a single Co adatom on Cu(111) with a quarter monolayer of N; GGA-PBEsol (remark: the same calculation in r2SCAN+rVV10 missed its lab check on metal adatoms; the adatom is metastable, as it's lower once it enters or rearranges the surface; functionals disagree on its spin; the added element's arrangement is assumed); adsorption energy referenced to the isolated gas-phase atom (negative if bound) -6.066 eV
Cr/Pd(100) (single adatom); r2SCAN+rVV10 (remark: this method missed its lab check on metal adatoms; the slab's magnetism may be an artefact); adsorption energy referenced to the isolated gas-phase atom (negative if bound) -3.505 eV
Pt monomer on a pseudomorphic Cu monolayer supported on Pt(111); r2SCAN+rVV10 (remark: this method missed its lab check on metal adatoms; the program warned about an electronic state; the added element's arrangement is assumed); adsorption energy referenced to the isolated gas-phase atom (negative if bound) -5.110 eV
isolated H adatom on single-layer hexagonal BN; HSE06+D3(BJ)//r2SCAN+rVV10 (remark: not checked against measurements); adsorption energy referenced to the isolated gas-phase atom (negative if bound) -0.026 eV